GaHg<sub>2</sub>NaS<sub>4</sub> (No. 121), ε<sub>biax</sub> = +1.5% in the (001) plane; DD-r²SCANH; calculated band-gap energy 1.77 eV
MnCaBaO<sub>4</sub> (No. 107); r²SCAN-L; calculated band-gap energy 0.75 eV
PtNi<sub>3</sub>Rh<sub>4</sub>Ge<sub>4</sub> (No. 215), external pressure of 12 GPa; HSE06 hybrid DFT; calculated band-gap energy 0.00 eV
AuAgK<sub>2</sub>S<sub>2</sub> (No. 187), P-6m2 atomic arrangement with 0% mixed pairs; HSE06 hybrid DFT; calculated band-gap energy 0.23 eV